First-principles data

crystal  case  method  remark  energy of reaction for ligand uptake [eV]
fluorinated α-Al2O3 (0001) surface with an F coverage of 10.2 nm⁻²  reaction Al* + F* + SiI4(g) → AlI* + SiFI3(g) at a top Al atom (originally bonded to 3 F and 3 O), with surface reconstruction, 1.37 nm² surface cell  RPBE//r2SCAN+rVV10  not checked against measurements; the starting site has a lower form; the surface has many rebuilt forms, and lower ones may exist  0.08
chlorinated (-111)-oriented slab of monoclinic HfO2 with 9.2 × 10¹⁴ chlorine atoms per cm²  reaction Hf(tfac)* + Cl* + Htfac(g) → Hf(tfac)2* + HCl(g) (tfac = trifluoroacetylacetonate) at a top Hf atom (originally bonded to 4 O and 3 Cl), surface area of 1.31 nm² per cell  r2SCAN+rVV10  not checked against measurements; includes the strain of a crowded layer; may include a rearrangement of the surface  -0.45
alpha-AlF3 (01-12), 5-fold coordinated site  reaction Al(C2H5)* + F* + C2H6(g) → Al(C2H5)2* + HF(g) at a top Al atom (originally bonded to 5 F), surface area of 1.92 nm² per cell  HSE06-D3(BJ)//r2SCAN+rVV10  not checked against measurements; a state may be metastable  3.80
fluorinated β-Ga2O3 (010) surface with an F coverage of 11.6 nm⁻²  reaction Ga(NH3)* + NH3(g) → Ga(NH3)2* at a top Ga atom (originally bonded to 3 F and 2 O), surface area of 1.37 nm² per cell  HSE06-D3(BJ)//r2SCAN+rVV10  not checked against measurements; a state may be metastable; the surface is metastable, as it has a lower form  -0.33
HfF4(100) with one added HfF4 unit  reaction HfCl* + F* + SiCl4(g) → HfCl2* + SiFCl3(g) at the added Hf atom (originally bonded to 6 F), surface area of 1.52 nm² per cell  HSE06-D3(BJ)//r2SCAN+rVV10  not checked against measurements  -0.14